DFT results

We ran LAK on r2SCAN geometries on a Ga atom (bonded to 4 O; 3.65 Å from the defect) at an O vacancy holding one H (charge +1; as H on metal; the missing O was bonded to 3 In and 1 Ga; nearest metals In at 2.0 Å, Ga at 2.0 Å, In at 2.7 Å, In at 3.3 Å and Ga at 3.6 Å) in amorphous multicomponent oxide with In, Ga and Zn cations in a mole ratio of 2:1:1 (remark: such values missed their lab check; a learned potential made the glass) and found that its NQCC C_Q for Ga-71 is 18.2 MHz.
We ran r2SCAN on HSE06 geometries on interstitial Mo in diamond cubic Si (space group Fd-3m) (charge +1, spin 1/2, about C3v symmetry, nucleus: Si with 4 Si at 2.36 to 2.37 Å, 5.93 Å from the atom with the most spin, mean of 3 alike) (remark: sensitive to the k-mesh) and found that its Voronoi spin population of the atom is 0.009 electrons.
We ran HSE06 on r2SCAN geometries on an O atom (neighbours Ga at 1.78 Å (which has 4 O), Ga at 1.88 Å (5 O), Zn at 2.01 Å (4 O); 2.55 Å from the defect) at an O vacancy holding one H (charge -1; as H on metal; the missing O was bonded to 1 Ga and 2 Zn; nearest metals Zn at 1.6 Å, Ga at 1.7 Å, Zn at 2.1 Å, Zn at 2.8 Å and Zn at 3.7 Å) in amorphous InGaZnO4 of low density (5.24 g/cm³) (remark: such values missed their lab check; a learned potential made the glass; it may ionize in a larger cell; metals trap two of the electrons, and in HSE06 such forms are almost never as stable as charge +1; the sign means little, as η is near 1) and found that its oxygen-17 quadrupolar coupling C_Q is 3.78 MHz and its asymmetry parameter of the nuclear quadrupole interaction is 0.91.
We ran HSE06 on P on Al's site in alpha-Al2O3 (space group R-3c) (charge -3, spin 1/2, about C1 symmetry, nucleus: O with 3 Al at 1.77 to 1.83 Å, 2.38 Å from the atom with the most spin) (remark: this charge is never the stable one) and found that its principal component of A(¹⁷O) with the smallest absolute value is -66.1 MHz, its intermediate-magnitude principal value of the ¹⁷O hyperfine tensor is -66.2 MHz, its ¹⁷O A-tensor eigenvalue of largest magnitude is -104 MHz and its core-polarization contribution to the ¹⁷O isotropic hyperfine coupling constant is 9.37 MHz.